Calculated properties

CaVAsO6 (space group Cm, No. 8)
functional: r2SCAN
remark: doubtful
electron effective mass: 4.61 electron masses

InPS4 (space group I-4), +2% uniaxial strain along [100]
functional: GLLB-SC
electron effective mass: 0.49 electron masses

Pb2CdAs2 (space group Cmc21, No. 36), shear strain of +4.5% between the [100] and [001] directions
functional: rev-vdW-DF2
electron effective mass: 0.35 electron masses

ordered Hf0.75Zr0.25O2 (space group P2/m, No. 10)
functional: revPBE
remark: doubtful
electron effective mass: 1.01 electron masses